When Co1 Ge1 Sm1 (space group P4/nmm) is calculated with DFT-PBEsol, the ΔH_f is -0.6 eV atom⁻¹.